## a-Al2O3 with a surface OH coverage of 7.2 per nm², reaction [C4H10O3P]* + Mo(CO)6 → [C4H10O3P]Mo(CO)5* + CO at a full inhibitor layer of butylphosphonic acid (bound by BuPO3H2 + OH* → PC4H10O3* + H2O; 5.4 per nm²), less one molecule per cell,, lateral cell area 1.11 nm², under 10 Pa of gas
transition-state theory on rev-vdW-DF2//r²SCAN+rVV10 results
remark: not checked against measurements; no saddle was found; one patch of a glass that a learned potential made; the products lie above the transition state; the reference layer relaxed to a lower form; the slab has a lower form; with estimated vibrations
log10 of the reaction probability per collision (250 °C): -18.2

## gas-phase ligand exchange Nb((CH3)3CN)(N(CH3)2)3 + AlH3 → NbH((CH3)3CN)(N(CH3)2)2 + AlH2(N(CH3)2)
transition-state theory with Eckart tunneling on ωB97M-V//ωB97X-D3(BJ) results
remark: not checked against measurements; in ωB97M-V at 300 °C it's limited by collisions, so only an upper bound; overstated, as the saddle lies below the reactants; the pair may be trapped as a complex
log10 of the reaction probability per collision (100 °C, high-pressure limit): 0.0
log10 of the reaction probability per collision (200 °C, high-pressure limit): 0.0
log10 of the reaction probability per collision (300 °C, high-pressure limit): 0.0
log10 of the reaction probability per collision (400 °C, high-pressure limit): 0.0